compound & space group & system & functional & result \\
\hline
L21 NbCo$_{2}$Ga & - & - & DFT (LDA) & near-Fermi-level density of states (DOS, window half-width ≈ 0.4 eV) 0.761 states/eV per atom; spin polarization around the Fermi energy -4.22 %; maximum site-projected spin moment 0.812 Bohr magnetons \\
Zr2CuAs2 & P63/mmc & - & optB88-vdW & near-Fermi-level density of states (DOS, window half-width ≈ 0.4 eV) 0.520 states/eV per atom \\
VGeO2 & R-3m & - & BEEF-vdW & near-Fermi-level density of states (DOS, window half-width ≈ 0.4 eV) 0.655 states/eV per atom; spin polarization around the Fermi energy 81.61 %; maximum site-projected spin moment 1.668 Bohr magnetons \\
Ti$_{3}$Mn$_{3}$O & #162 & SL with (m, n) = (2, 2) & DFT-PBEsol & near-Fermi-level density of states (DOS, window half-width ≈ 0.4 eV) 0.984 states/eV per atom; spin polarization around the Fermi energy -4.08 %; maximum site-projected spin moment 2.820 Bohr magnetons \\